Computed values

crystal	symmetry	system	theory	remark	result
wurtzite zinc telluride	P6₃mc, no. 186	iron substitutional on zinc, doped with 25% iron	BLYP	doubtful: the moment doesn't fit the electron count, so bands are partly filled on this k-mesh	net spin magnetic moment per cell 3.888 μ_B; largest atomic spin magnetic moment 3.451 μ_B
orthorhombic magnesium silicon nitride	-	selenium substitutional on nitrogen (site 2 of 2), doped with 12.5% selenium	DFT (PBEsol)	-	net spin magnetic moment per cell 0.980 μ_B; largest atomic spin magnetic moment 0.073 μ_B
cubic RuIr₃	Pm3̄m, no. 221	iron substitutional on iridium, 1 of 24 replaced	hybrid DFT (HSE06)	doubtful	net spin magnetic moment per cell 3.455 μ_B
orthorhombic SnGeSe₂	Pmn2₁, no. 31	aluminum substitutional on tin, doped with 25% aluminum	rev-vdW-DF2	-	net spin magnetic moment per cell 1 μ_B; largest atomic spin magnetic moment 0.145 μ_B
trigonal WMo₂S₅Te	P3m1, no. 156	neutral tungsten on the tellurium site, 36-atom host supercell	PBEsol+SOC	-	net spin magnetic moment per cell 1.912 μ_B; largest atomic spin magnetic moment 0.903 μ_B; maximum absolute m_orb over all atomic sites 0.253 μ_B
triclinic ZnFePO₅	P1̄, no. 2	neutral vacancy on the iron sublattice (site 1 of 2), 32-atom host supercell	MS-B86bl	-	net spin magnetic moment per cell 6 μ_B; largest atomic spin magnetic moment 3.104 μ_B
tetragonal FeIr₆Pt	P4/mmm, no. 123	neutral vacancy on the iridium sublattice (next to 2 Fe, 8 Ir and 2 Pt), 32-atom host supercell	HISS	doubtful	net spin magnetic moment per cell 13.85 μ_B
monoclinic In₅Al₃P₈	Cm, no. 8	germanium substitutional on phosphorus (site 1 of 8), 1 of 16 replaced	DFT-LDA	doubtful: the moment doesn't fit the electron count, so bands are partly filled on this k-mesh	net spin magnetic moment per cell 0.556 μ_B; largest atomic spin magnetic moment 0.109 μ_B
trigonal Mg₃MnN₃	P3, no. 143	neutral vacancy on the manganese sublattice, 42-atom host supercell	DFT (r2SCAN)	doubtful: the moment doesn't fit the electron count, so bands are partly filled on this k-mesh	net spin magnetic moment per cell 0.665 μ_B; largest atomic spin magnetic moment 1.920 μ_B
triclinic Y₇RuO₁₂	P1̄, no. 2	two solute atoms far from each other	AM05	-	net spin magnetic moment per cell 2 μ_B; largest atomic spin magnetic moment 0.807 μ_B
rhombohedral LiFeO₃	R3̄, no. 148	manganese substitutional on iron, 1 of 8 replaced	DFT (r2SCAN)	-	net spin magnetic moment per cell 0.999 μ_B; largest atomic spin magnetic moment 2.460 μ_B
SnNb2O6	C2/c	Zr substituting for Nb, 25% Zr	DFT (r2SCAN)	-	net spin magnetic moment per cell 1 μ_B; largest atomic spin magnetic moment 0.155 μ_B